formula & symmetry & case & functional & remark & principal ⁴⁷Ti hyperfine value (smallest in size) [MHz] & principal ⁴⁷Ti hyperfine value (middle in size) [MHz] & principal ⁴⁷Ti hyperfine value (largest in size) [MHz] & core-polarization part of the isotropic ⁴⁷Ti hyperfine coupling [MHz] \\
\hline
2H-aluminum nitride & - & Si(Al)–Ti(Al) pair, charge -1, spin 3/2, about C1 symmetry, nucleus: Ti with 4 N at 2.07 to 2.24 Å, part of the defect and with the most spin & HSE06 & transition-metal guests' couplings missed their lab check; much of the isotropic part may be the PAW potential's error; the orbital term is left out, and may be large & 7.04 & 11.0 & 14.0 & 31.5 \\
hafnium oxide & Pca21 & Mg(Hf)–Ti(Hf) pair, charge -1, spin 1/2, about C1 symmetry, nucleus: Ti with 7 O at 1.78 to 2.52 Å, part of the defect, 3.53 Å from the atom with the most spin & HSE06 & transition-metal guests' couplings missed their lab check; this charge is never the stable one; the electron may be partly the host's own & 0.12 & -0.13 & 0.13 & -0.06 \\
tetragonal strontium titanate & - & Ru(Ti) center, charge +2, spin 1, about C1 symmetry, nucleus: Ti with 6 O at 1.88 to 2.01 Å, 3.93 Å from the atom with the most spin & HSE06 & hardly checked against measurements for such a metal; some of the distortion may be the host's own & 0.63 & 0.66 & 0.67 & -0.02 \\
zinc-blende GaP & F-43m & Ti on Ga's site, charge -1, spin 1, about Td symmetry, nucleus: Ti with 4 P at 2.45 Å, part of the defect and with the most spin & HSE06 & transition-metal guests' couplings missed their lab check; much of the isotropic part may be the PAW potential's error; the orbital term is left out, and may be large & 22.6 & 22.6 & 22.6 & 41.9 \\
MgO & Fm-3m & B on Mg's site next to Ti on Mg's site, charge -1, spin 1, about Cs symmetry, nucleus: Ti with 6 O at 2.08 to 2.28 Å and 1 B at 2.17 Å, part of the defect and with the most spin & HSE06 & transition-metal guests' couplings missed their lab check; much of the isotropic part may be the PAW potential's error; the orbital term is left out, and may be large & 18.9 & 32.3 & 39.6 & 39.7 \\
hafnon (hafnium silicate) & - & Al(Si)–Ti(Hf) pair, charge +1, spin 1, about C1 symmetry, nucleus: Ti with 8 O at 1.94 to 2.35 Å, part of the defect, 4.49 Å from the atom with the most spin & HSE06 & transition-metal guests' couplings missed their lab check; much of the isotropic part may be the PAW potential's error; the orbital term is left out, and may be large & 1.71 & 1.89 & 2.16 & -0.95 \\